First-principles data

SnPdF6 [I4/m], transition: Néel by r2SCAN linear response, mean field -> mean-field Néel temperature by linear response 65 K
VLiK2O4 [C2/m] by GGA-PBE -> net magnetic moment 0.0 μB per atom
TaKS3 [P63mc] by HSEsol -> formation energy -1.2 eV per atom
YXeBr3 [I4132] by r2SCAN+rVV10 -> volume 38 Å³ per atom
Li3CrMnP2 [Pccm], transition: Néel by r2SCAN linear response -> Curie-Weiss temperature by linear response -2984 K
B2C13N2 [Pc] by r2SCAN+rVV10 -> formation energy -0.3 eV per atom
Pb7Tl2S10 [R3m] by r²SCAN -> density 6.94 g/cm³, energy above competing phases 107 meV/atom, cohesive energy 3.27 eV/atom, states at Fermi level 0.08 per eV per atom
ZrSiO4 [I41/amd] by HSE -> calculated band gap 6.5 eV [observed: band gap 6.5 eV (body-centred tetragonal, approximate)]